Computed values

Y2IrPt3Al4 (P-4m2), neutral Al vacancy (site 2 of 3), 40-atom cell | HSE | density of states within about 0.4 eV of the Fermi level: 0.434 states/eV per atom
HfTa2Nb2 (R-3m), (10-10) surface, 10.9 Å film | r²SCAN | work function: 3.69 eV
ReRb2I6 (Fm-3m), (111) surface plane, 13.0 Å thick film | HSE (remark: not the ground state) | ionization energy: 6.13 eV
Cr3Si-type PtNb3, Ni replacing Pt, 12.5% Ni substitution | r²SCAN | lattice constant a: 5.160 Å | mean distance from the doped site to its 12 nearest neighbours: 2.844 Å | change in volume per atom: -0.635 %
PtS2O8 (C2/m), neutral Cu at an interstitial site, supercell size: 33 atoms, reference: pure elements | r2SCAN+rVV10 | defect formation energy: -0.49 eV
Cd2BaCs2O4 (C2/m) | LDA | lowest optical phonon at the zone centre (negative if imaginary): 48.17 cm⁻¹
ZrY3As4 (Cmmm), Zn replacing As (next to 4 Y and 2 Zr), 1 of 16 replaced | r2SCAN-L (remark: doubtful: it includes the strain energy of another functional's geometry) | substitution energy: 2.95 eV
VMoS3Se (Cm), 2D form, 1L nanosheet | r2SCAN+D3(BJ) | cleavage energy: 0.50 J/m2
HgCd2Te3 (P-4m2), neutral Te-on-Hg antisite, supercell size: 24 atoms, reference: pure elements | r2SCAN+rVV10 (remark: doubtful: it includes the strain energy of another functional's geometry) | defect formation energy: 1.48 eV
CrGe2 (Pnma), (001) surface plane, 16.3 Å thick film | LDA (remark: doubtful: it includes the strain energy of another functional's geometry) | surface energy: 2.25 J/m2
GaAg6Au5 (Immm), (001) surface plane, 17.9 Å thick film | HSE (remark: doubtful: it includes the strain energy of another functional's geometry) | surface energy: 0.89 J/m2
PdTiZr2Te8, neutral Te vacancy (site 6 of 8) in a sheet, supercell size: 36 atoms | r2SCAN+D3(BJ) | work function: 4.73 eV
Mn2CoNi5 (P4/mmm), neutral Mn vacancy (next to 12 Ni), 32-atom cell | r²SCAN | mean outward shift of the defect site's first shell of neighbours: -0.048 Å | largest shift of a host atom: 0.050 Å
TiSSe, 2D form | r²SCAN | work function: 5.53 eV
ReTl2Cl2Br4 (C2/m), (001) surface plane, 11.8 Å thick film | SCAN+rVV10 (remark: not the ground state) | net moment: 0.33 μB/atom
Ag4GeSb3Te8 (R-3m), neutral Ag vacancy (site 1 of 2), supercell size: 32 atoms, reference: pure elements | PET-OMat-S (machine-learned potential) | defect formation energy: 0.13 eV
CaLa4N4 (I4/m), (001) surface, 5.3 Å film | r²SCAN (remark: doubtful) | work function: 2.39 eV
Ga8P7As (R3), N replacing P (site 3 of 3), 1 of 14 replaced | r2SCAN+D3(BJ) | theoretical widest gap near the Fermi level: 0.345 eV | theoretical gap between filled and empty levels: 0.345 eV
NiMo2W3 (Amm2), (010) surface plane, 9.7 Å thick film | GGA-PBEsol | density of states within about 0.2 eV of the Fermi level: 0.924 states/eV per atom
MgLa2GeO6 (R-3), Si substituting for Ge, 1 in 4 | optB86b-vdW (remark: doubtful: it includes the strain energy of another functional's geometry) | substitution energy: -3.20 eV
ZnInGe (P-1) | GGA-PBEsol | density of states within about 0.4 eV of the Fermi level: 0.376 states/eV per atom
rock salt titanium nitride, Pd replacing Ti, 1 of 27 replaced | PET-OMat-S (machine-learned potential) | substitution energy: 5.89 eV
Ta4GaAlC2 (P-6m2) | GGA-PBEsol | energy of formation: -0.59 eV/atom
CaMnC2O6 (R-3), Bi substituting for Mn, 1 in 4 | GGA-PBEsol | substitution energy: 3.03 eV
C11b molybdenum digermanide, vanadium replacing Mo, 1 of 9 replaced | r²SCAN | density of states within about 0.4 eV of the Fermi level: 0.260 states/eV per atom
Bi5Sn2Sr4 (P2/m) | MS0 (remark: doubtful: it includes the strain energy of another functional's geometry) | energy of formation: -0.64 eV/atom
NaFeP (P4/nmm) | GGA-PBEsol | bulk modulus: 55 GPa
Co2Ni2Cu (P-3m1) | optPBE-vdW | theoretical band gap: 0.00 eV
Mn3Ir (Fm-3m) | OFR2 | theoretical band gap: 0.00 eV; vs measured: Mn3Ir (L12 (AuCu3 type), Pm-3m): band gap = 0 eV (metallic, no gap)
Sr2N2I (C2/c), O replacing N, 1 of 12 replaced | HSE (remark: doubtful: the cells may differ in a second way, such as a distortion that only some of them made, so their differences needn't come from the stated change) | substitution energy: -2.27 eV
MgFr2H4 (I4/mmm), neutral H vacancy (6-fold site), supercell size: 35 atoms | r²SCAN | theoretical widest gap near the Fermi level: 2.178 eV | theoretical gap between filled and empty levels: 0.680 eV
In2Al2Cu2Ag (Amm2) | r²SCAN (remark: doubtful: the cell and its end members may not have kept one structure) | energy of mixing from AgCu2Al4 and AgCu2In4 in the I4mm structure: 78.85 meV/atom